r2SCANh predicts that Cd2Hg3Se2TeS2 (space group Pm) (at 4.5 GPa) has a calculated smallest valence-to-conduction band gap at the same k-point of 0.665 eV.
HSE06 predicts that TiSnPtTe6 (space group No. 8) has a calculated smallest valence-to-conduction band gap at the same k-point of 0.745 eV.
HSE06+D3 predicts that C7H8S (space group P21) has a calculated smallest valence-to-conduction band gap at the same k-point of 4.816 eV and a harmonic mean of the directional hole effective masses of 5.661 m_e.
GW (G0W0@HSE06) predicts that C10H10Cl4N2Pt (space group No. 12) has a calculated smallest valence-to-conduction band gap at the same k-point of 3.335 eV.
LDA predicts that CsKPdSi2 (space group No. 187) has a calculated smallest valence-to-conduction band gap at the same k-point of 0.422 eV.
DD-r2SCANH gives C18H10Cl2Sb2 (space group No. 14) a calculated smallest valence-to-conduction band gap at the same k-point of 4.494 eV.
DSH gives C5H5NO (space group No. 92) (under an applied pressure of 2 GPa) a calculated smallest valence-to-conduction band gap at the same k-point of 5.949 eV.
PBEsol predicts that SbGa3Se4Te2 (space group No. 8) has a calculated smallest valence-to-conduction band gap at the same k-point of 1.046 eV.
r2SCAN+D3(BJ) predicts that CdSe (space group R-3m) (on the lattice of CdTe) has a calculated smallest valence-to-conduction band gap at the same k-point of 1.143 eV. Experimentally, unstrained CdSe (α, P63mc) has a band gap of 1.74 eV (298 K).
HSE06 gives LaTaO4 (space group I41/a) a calculated smallest valence-to-conduction band gap at the same k-point of 6.503 eV.
HSE06 gives β-germanium telluride (under an applied pressure of 4 GPa) (remark: doubtful) a calculated smallest valence-to-conduction band gap at the same k-point of 0.256 eV.
WC predicts that Ba2LaTaO6 (space group No. 12) (uniaxial [100] strain of +0.5%) has a calculated smallest valence-to-conduction band gap at the same k-point of 3.610 eV.